Simulation summary

| Formula | System | Functional | Remark | +1/0 trap level above the valence band edge of amorphous InGa₃Zn₂O₈ [eV] |
|---|---|---|---|---|
| Sn on Ga's site with added H near the interface of amorphous HfO2 on amorphous InGa3Zn2O8 | 1.2 Å into the amorphous InGa3Zn2O8 from interface 1 | HSE06 | one site in one model; a metastable level; the glass itself may hold the carrier; includes a wider rearrangement of the stack; its depth differs with its charge; this method missed its lab check | 2.64 |